First-principles data

According to r2SCAN+rVV10, CaF2(110) (Fm-3m) on an AlNbO4(20-1) (C2/m) substrate has a work of separation of 0.404 J/m², a shortest distance across of 2.25 Å and an interface dipole of -1.40 eV. According to r2SCAN+rVV10 with HSE06 band edges, Au(111) (Fm-3m) on an AlNbO4(110) (C2/m) substrate (remark: this method failed a lab check: a barrier's change between two metals on one substrate) has an electron barrier of 1.84 eV and a hole barrier of 3.28 eV. According to GGA-PBEsol, Y5Al2Bi2 [Cmce] has a net magnetic moment of 0.0 μB per atom. According to r2SCAN+rVV10, GeSe(100) (Pnma) on a KErS2(10-14) (R-3m) substrate has a work of separation of 0.420 J/m², a shortest distance across of 2.70 Å and an interface dipole of 0.456 eV. According to r2SCAN meta-GGA, V3Ba on amorphous HfO2 (remark: a learned potential made the glass) has a work function of the parted electrode of 2.46 eV and a unrelaxed work of separation of 2.37 J/m². According to r2SCAN+rVV10, Ni(001) bonded to spinel-type MgAl2O4(001) (remark: this method failed a lab check: a work of adhesion's change between two substrates) has a work of separation of 1.16 J/m², a work of adhesion (at most twice the metal's surface energy) of 1.16 J/m² and a contact angle of 127 degrees. According to r2SCAN+rVV10, GaP(110) (F-43m) on a La2O3(110) (Ia-3) substrate has a work of separation of 1.51 J/m², a shortest distance across of 1.88 Å and an interface dipole of 3.14 eV. At the r2SCAN+rVV10 level, Y2BiO2(101) (I4/mmm) on a SrSi6N8(010) (Imm2) substrate shows a shortest distance across of 1.67 Å and an interface dipole of -2.77 eV.